compound	system	method	remark	shortest bond from adsorbate C to surface Ga [Å]	shortest bond from adsorbate C to surface Zn [Å]	shortest bond from adsorbate Mg to surface O [Å]	largest change in Mg-C bond length on adsorption [Å]	largest change in C-C bond length on adsorption [Å]
MgCp2 adsorbed on bare amorphous InGaZnO4	molecular adsorption, coverage 0.86 nm⁻²	r2SCAN+rVV10	partly dissociated, with a bond stretched by over 18%; one small patch, and a learned potential made the glass; at best metastable, as a reacted form is lower in r2SCAN+rVV10	2.28	2.15	1.93	1.812	-0.030